Calculated properties

cobalt metastannate (R3c) was studied in PBE (remark: not the ground state), where its volume equals 11.6 Å³/atom. A sheet of Janus PtSSe (P3m1) (2 layers) was studied in PBE (remark: doubtful), where its ionization energy equals 5.68 eV. Within optB88-vdW, a CdMgTe2(110) slab (I-42d) (4.6 Å slab) is found to have an electron affinity of 3.16 eV. Hg3Cd2MgTe6 (P3m1) was studied in PBEsol, where its formation energy equals -0.34 eV/atom. A sheet of BN (Fmm2) (1 layer) was studied in LDA, where its electron affinity equals 1.57 eV. When BN (cubic, F-43m) is measured, the electron affinity is -0.3 eV. NiAgCu2 (I-4m2) was studied in r2SCAN, where its lattice constant a equals 3.709 Å, its lattice constant c equals 7.346 Å, its density equals 9.649 g/cm³, its mean distance to the nearest neighbour equals 2.610 Å and its shortest distance between two atoms equals 2.610 Å. Within r2SCAN, an In-for-Mg substitution (In_{Mg}) (site 1 of 2) in Zn2MgO3 (P3m1) (substituted fraction x = 1/6) (remark: doubtful: it includes the strain energy of another functional's geometry) is found to have a substitution energy of 3.78 eV. a fcc cobalt(111) slab (4.0 Å slab) was studied in PBEsol, where its surface energy equals 2.41 J/m2. In experiments on Co (Fm-3m), the mean surface energy is 2.282 J/m² (high temperature, near melting point). a Ba2GeSi(010) slab (Amm2) (5.0 Å slab) was studied in PBEsol, where its work function equals 2.29 eV. A Se-for-As substitution (Se_{As}) (next to 2 Al and 2 Ga) in GaAlAs2 (I-4m2) (substituted fraction x = 1/16) was studied in PBEsol (remark: doubtful), where its substitution energy equals 0.24 eV. A neutral Cu vacancy defect (Vac_{Cu}) in Al4CuRu (R-3m) (relative to the pure elements, supercell of 24 atoms) was studied in PBEsol, where its formation energy equals 1.12 eV. a P2-sodium cobalt oxide(11-20) slab (7.3 Å slab) was studied in PBE, where its work function equals 2.91 eV.